Calculated properties

When a neutral vacant cobalt site in ScFeCo<sub>2</sub>C (space group P4/mmm) (pure-element reservoirs, 30-atom supercell) is calculated with r2SCAN (remark: doubtful), the formation energy is 0.75 eV.
We ran r²SCAN+rVV10 on the (100) surface plane of NbNiGe (space group Pnma) (thickness t = 9.4 Å) and found that its calculated energy gap is 0.00 eV.
When a neutral C vacancy (site 1 of 3) in Sc8C5 (space group C2/m) (26-atom cell, Sc-rich) is calculated with r2SCAN, the formation energy is -0.63 eV.
We ran r2SCAN on a zinc-on-aluminum substitution in δ-LiAlO<sub>2</sub> (1 out of 10) and found that its substitution energy is 6.39 eV.